Calculated properties

## C on the O site near the a-SiO$_{2}$/a-InGaZnO$_{4}$ heterointerface (interface model 2), in the amorphous InGaZnO$_{4}$, 2.0 Å away from interface 1
TASK results
remark: one site in one model; the glass itself may hold the carrier; includes a wider rearrangement of the stack; the same calculation in HSE06 missed its lab check
ε(+1/0) − E$_{VBM}$, a-InGaZnO$_{4}$: 2.03 eV

## an O vacancy with added NH near the interface of amorphous Al2O3 on amorphous InGaZnO4, 0.7 Å into the amorphous InGaZnO4 from interface 2
HISS results
remark: one site in one model; a metastable level in HSE06; the passivant doesn't stay bonded at the defect; includes a wider rearrangement of the stack; an unsure charge correction; the same calculation in HSE06 missed its lab check
ε(+4/+3) − E$_{VBM}$, a-InGaZnO$_{4}$: 1.00 eV
ε(+3/+2) − E$_{VBM}$, a-InGaZnO$_{4}$: 1.06 eV